First-principles data

HISS predicts that a substitutional Ti impurity at the B site in c-BN (net spin 0 μB at charge +1 and 1 μB at charge 0) (remark: this method missed its lab check) has a transition level above valence band (+1/0) of 3.42 eV and a transition level below conduction band (+1/0) of 3.24 eV. DD-r2SCAN predicts that a substitutional P impurity at the N site in wurtzite AlN (net spin 1 μB at charge +3 and 0 μB at charge +2) (remark: the same atoms are lower as another defect) has a transition level above valence band (+3/+2) of 0.75 eV and a transition level below conduction band (+3/+2) of 5.90 eV. r2SCAN+rVV10 on r2SCAN geometries predicts that In interstitial in a-Zr₂Al₂O₇ (mean over cells' lowest sites) (remark: not checked against measurements; a learned potential made the glass; charge or spin leaves the guest in some cells) has a transition level above valence band (+1/0) of 3.57 eV. HSEsol predicts that a defect pair of a substitutional Al impurity at the Si site and a substitutional Al impurity at the Si site in 3C-SiC [F4̄3m, no. 216] (in its lowest form at each charge) (remark: the pair may not be bound; not checked against measurements) has a transition level above valence band (-1/-2) of 0.88 eV, a pressure coefficient of the transition level's height above the valence band (-1/-2) of 3 meV/GPa and a pressure coefficient of the transition level's depth below the conduction band (-1/-2) of -5 meV/GPa. DD-r2SCAN gives Zr on Al's site next to Zr on Al's site in alpha-Al2O3 [R-3c] (in its lowest form at each charge) (remark: the spin is unsure; its two charges lie on unlike sites or axes; not checked against measurements) a transition level above valence band (0/-1) of 7.83 eV, a pressure coefficient of the transition level's height above the valence band (0/-1) of 21 meV/GPa and a pressure coefficient of the transition level's depth below the conduction band (0/-1) of 29 meV/GPa. HSE06 predicts that a substitutional P impurity at the F site in rhombohedral YOF [R3̄m, no. 166] (remark: an unsure finite-size correction; the host's gap may be too narrow) has a transition level above valence band (+6/+4) of 2.10 eV. HSE06 predicts that I on S's site in 1T-HfS2 [P-3m1] (remark: a less sure level; may be too deep; this method missed its lab check) has a transition level above valence band (+1/0) of 1.72 eV and a transition level below conduction band (+1/0) of 0.14 eV. HSE06 gives interstitial Ag in ferroelectric LiNbO3 [R3c] (remark: a lower state may be missing; a less sure level; less sure for a partly filled d or f shell; the host's gap is unsure; the guest may have taken a host atom's site; this method missed its lab check) a transition level above valence band (+1/0) of 4.48 eV and a transition level below conduction band (+1/0) of 0.65 eV. When GaP (F-43m) is measured, the defect level above the valence band is 0.41 eV (for Co, acceptor, Ga site) and the defect level below the conduction band is 0.33 eV (for Co, acceptor, one of two levels). r2SCAN gives Co on Ga's site in zinc-blende GaP [F-43m] (net spin 2 μB at charge 0 and 3 μB at charge -1) (remark: depends on the cell's size; this method missed its lab check) a transition level above valence band (0/-1) of 0.20 eV and a transition level below conduction band (0/-1) of 1.64 eV. r2SCAN+rVV10 on r2SCAN geometries predicts that an interstitial Pt impurity in hydrogenated silicon nitride dielectric (amorphous SiN:H, [H] = 20 at.%) (mean over cells' lowest sites) (remark: not checked against measurements; the glass is a bond-switching model; charge or spin leaves the guest in some cells; the guest binds to a flaw of the glass in some cells; inside a band) has a transition level above valence band (+4/+3) of -0.75 eV and a transition level above valence band (+3/+2) of -0.59 eV. HISS gives Tc on Ti's site in rutile TiO2 [P42/mnm] (net spin 1 μB at charge +2 and 2 μB at charge +1) (remark: depends on the cell's size; this method missed its lab check) a transition level above valence band (+2/+1) of 1.51 eV and a transition level below conduction band (+2/+1) of 2.65 eV. DD-r2SCAN predicts that a defect pair of a substitutional Mn impurity at the Ga site and a N vacancy in alpha-GaN (in its lowest form at each charge) (remark: not checked against measurements) has a transition level above valence band (0/-1) of 3.30 eV, a pressure coefficient of the transition level's height above the valence band (0/-1) of -7 meV/GPa and a pressure coefficient of the transition level's depth below the conduction band (0/-1) of 44 meV/GPa. HISS gives a defect pair of substitutional Sn and a F interstitial defect in diamond cubic Si (net spin 1 μB at charge 0 and 0 μB at charge -1, in a metastable form at charge 0) (remark: one charge is never the lowest (negative U); this method missed its lab check) a transition level above valence band (0/-1) of 0.41 eV and a transition level below conduction band (0/-1) of 1.01 eV. r2SCAN with HSE06 band edges predicts that an Ar interstitial defect in monoclinic B4 C1 [Cm, no. 8] (remark: the carriers may be the host's own; a lower state may be missing; the guest may have taken a host atom's site; the host's gap may be too narrow) has a transition level above valence band (+2/0) of 1.59 eV, a transition level below conduction band (+2/0) of 2.20 eV, a transition level above valence band (0/-2) of 3.04 eV and a transition level below conduction band (0/-2) of 0.76 eV. r2SCAN with HSE06 band edges predicts that a substitutional Ta impurity at the Si site in orthorhombic C1 N4 Si2 [Aea2, no. 41] (remark: spin-orbit coupling matters here, and is left out; less sure for a partly filled d or f shell; the host's gap may be too narrow; this method missed its lab check) has a transition level above valence band (+1/0) of 3.27 eV, a transition level below conduction band (+1/0) of 2.51 eV, a transition level above valence band (0/-1) of 4.21 eV and a transition level below conduction band (0/-1) of 1.56 eV. PBEsol on r2SCAN geometries gives a-C:H (36% H) containing one added Rh atom (mean over cells' lowest sites) (remark: not checked against measurements; the glass is a bond-switching model) a transition level above valence band (0/-1) of 1.69 eV. r2SCAN+rVV10 on r2SCAN geometries predicts that Ni interstitial in a-Si₄O₅N₂ (mean over cells' lowest sites) (remark: not checked against measurements; a learned potential made the glass) has a transition level above valence band (+2/+1) of 0.59 eV, a transition level above valence band (+1/0) of 1.78 eV and a transition level above valence band (0/-1) of 2.61 eV. r2SCAN with HSE06 band edges gives interstitial W in rhombohedral LaAlO3 [R-3c] (remark: a lower state may be missing; spin-orbit coupling matters here, and is left out; less sure for a partly filled d or f shell; r2SCAN misplaces the host's 4f levels; an unsure finite-size correction; the host's gap may be too narrow; the guest may have taken a host atom's site) a transition level above valence band (+6/+5) of 2.15 eV, a transition level below conduction band (+6/+5) of 3.17 eV, a transition level above valence band (+5/+2) of 2.76 eV and a transition level below conduction band (+5/+2) of 2.56 eV. G₀W₀@r2SCAN + r2SCAN+rVV10 relaxation energies gives a substitutional H impurity at the S site in triclinic ordered GeSe₀.₇₅S₀.₂₅ [P1̄, no. 2] (an ordered alloy) (remark: not converged with the cell's size; not checked against measurements) a transition level above valence band (+1/-1) of 0.90 eV. r2SCAN+rVV10 on r2SCAN geometries predicts that Co interstitial in a-Zr₂Al₂O₇ (mean over cells' lowest sites) (remark: not checked against measurements; a learned potential made the glass) has a transition level above valence band (+3/+2) of 0.88 eV and a transition level above valence band (+2/+1) of 2.45 eV. DD-RSH-CAM gives Pd on Zr's site in HfZrO4 [P21] (an ordered alloy) (remark: less sure for a partly filled d or f shell) a transition level above valence band (-2/-3) of 4.60 eV, a transition level below conduction band (-2/-3) of 2.12 eV, a transition level above valence band (-3/-4) of 5.32 eV and a transition level below conduction band (-3/-4) of 1.40 eV. r2SCAN with HSE06 band edges gives a substitutional Pd impurity at the In site in wurtzite InN [P6₃mc, no. 186] (remark: an unsure finite-size correction; less sure for a partly filled d or f shell; this method missed its lab check) a transition level above valence band (+1/0) of 0.66 eV and a transition level below conduction band (+1/0) of 0.02 eV. DD-r2SCAN gives a substitutional vanadium impurity at the Zr site in monoclinic ZrO₂ (in its lowest form at each charge) (remark: not checked against measurements) a transition level above valence band (+1/0) of 2.00 eV, a pressure coefficient of the transition level's height above the valence band (+1/0) of -15 meV/GPa and a pressure coefficient of the transition level's depth below the conduction band (+1/0) of 17 meV/GPa. HISS predicts that a defect pair of a N vacancy and a H interstitial defect in beta-Si₃N₄ [P6₃/m, no. 176] (on the N site with 3 Si neighbours at a mean 1.74 Å, net spin 1 μB at charge -1 and 0 μB at charge -2, in a metastable form at charge -1) (remark: one charge is never the lowest (negative U); this method missed its lab check) has a transition level above valence band (-1/-2) of 3.89 eV and a transition level below conduction band (-1/-2) of 2.73 eV.